DFT results

SOGGA11-X run on monoclinic silver tetrachloroaurate (C2/c) finished: calculated min. direct gap = 3.794 eV
DFT-HSE06 run on tetragonal Cd4SnSe5 (I4/mmm), under uniaxial strain of +1% in the [110] direction finished: atomic volume = 23.9 Å^3/atom
PBEsol+D3(BJ) run on trigonal InB2P2Sb (P3m1) finished: DOS within ~0.2 eV of EF = 0.198 states/eV per atom
DFT-HSE06 run on orthorhombic Al4P3As (Pmm2) (remark: without LO-TO splitting) finished: highest Γ-point phonon frequency = 444 cm-1
PBEsol+DMFT run on MoW2Co (Ama2) finished: calculated band-gap energy = 0.00 eV
vdW-DF run on Na2BaSnBr6 (R3) finished: conduction-band effective mass = 1.47 m_e
DFT-PBEsol run on tetragonal Sn2CuIn (P4/mmm) finished: DOS within ~0.2 eV of EF = 0.447 states/eV per atom, Hill shear modulus = 6.60 GPa, E_VRH = 19.14 GPa, c11 = 67.87 GPa, c12 = 63.52 GPa, c13 = 59.24 GPa
SevenNet-l3i5 (machine-learned potential) run on cubic RuPdP (F-43m) finished: minimum optical phonon frequency ω_min at the Γ point (imaginary modes negative) = 187.9 cm-1
HISS run on tetragonal SmBi2O4Br (P4/mmm) finished: max. atomic spin moment ms = 4.955 μ_B
WC run on half-Heusler ZrIrAs finished: atomic volume = 18.9 Å^3/atom
GW (G0W0@r2SCAN) run on tetragonal Be2SnSiAs4 (I-4), +0.8% biaxial strain parallel to (110) finished: calculated min. direct gap = 1.601 eV
PET-OMat-S (machine-learned potential) run on tetragonal LuZr3 (P4/mmm) finished: Hill shear modulus = 23.51 GPa, E_VRH = 63.23 GPa, c11 = 109.4 GPa, c12 = 38.37 GPa, c13 = 59.09 GPa, c33 = 80.88 GPa
PET-OMat-S (machine-learned potential) run on Sc5Co4Pt (P4/mmm) finished: atomic volume = 15.8 Å^3/atom
TASK run on tetragonal Sn2GeSi (P-4m2) finished: hole effective mass mh* harmonically averaged over directions = 0.072 m_e
GFN1-xTB (tight binding) run on tetragonal GaAl4P2As3 (I-4m2), +1.5% strain along the [110] axis, no transverse cell relaxation finished: energy relative to the unstrained structure = 1.437 meV/atom, uniaxial stress (tension positive) = 1.404 GPa
DFT-r2SCAN run on rhombohedral In2B3AsBi4 (R3m) finished: calculated density = 7.867 g/cm^3, nearest-neighbor distance averaged over all atoms = 2.443 Å, lattice parameter along the a axis = 3.541 Å, lattice constant c = 68.39 Å, mean distance d_avg of the 4 nearest atoms from the B site = 2.280 Å